Computed values

Within DFT-PBEsol, BaSrTaNbO6 (space group F-43m) is found to have a formation energy per atom of -2.96 eV per atom. Within DFT-PBEsol, PuBr3 (space group P63/m) is found to have a formation energy per atom of -1.74 eV per atom. As measured, PuBr3 (Cmcm) has a formation enthalpy of -187.8 kcal/mol (298 K). PbRh2S6 (space group P-31m) was studied in r²SCAN-L (remark: doubtful: it includes the strain energy of another functional's geometry), where its formation energy per atom equals -0.28 eV per atom. PbVO3 (space group P4/mmm) was studied in DFT-PBEsol, where its formation energy per atom equals -1.96 eV per atom. Within DFT-PBEsol, BaSnCuSe3 (space group P2_1/m) is found to have a formation energy per atom of -0.88 eV per atom. Within DFT-r2SCAN, Na2MgCl2Br2 (space group Cmmm) is found to have a formation energy per atom of -2.00 eV per atom. Ga2AlPSe3 (space group Cm) was studied in SCAN+rVV10 (remark: doubtful: it includes the strain energy of another functional's geometry), where its formation energy per atom equals -0.67 eV per atom. Sr5Cd (space group P4/mmm) was studied in SevenNet-0 (machine-learned potential), where its formation energy per atom equals -0.12 eV per atom. Within DFT-r2SCAN, RbKNaAgF6 (space group F-43m) is found to have a formation energy per atom of -2.31 eV per atom. Within r²SCAN+D3(BJ), Cu3ScAl2Se6 (space group C2) is found to have a formation energy per atom of -0.81 eV per atom. Re3Si (space group Pm-3n) was studied in DFT-HSE06, where its formation energy per atom equals 0.22 eV per atom. In the lab, Re3Si (phase not stated) shows a formation enthalpy of -12.6 kcal/mol (298 K). LaPtSn2 (space group P21/m) was studied in DFT-r2SCAN (remark: doubtful: it includes the strain energy of another functional's geometry), where its formation energy per atom equals -0.94 eV per atom. BaSrS2O8 (space group P-3m1) was studied in SevenNet-0 (machine-learned potential), where its formation energy per atom equals -2.25 eV per atom. Rh3Zn2As (space group P-3m1) was studied in DFT-r2SCAN, where its formation energy per atom equals -0.45 eV per atom. NiCo2Ge2 (space group Pmma) was studied in PET-OMat-S (machine-learned potential), where its formation energy per atom equals -0.24 eV per atom. Ti4AuHgC2 (space group P-6m2) was studied in DFT-PBEsol, where its formation energy per atom equals -0.69 eV per atom.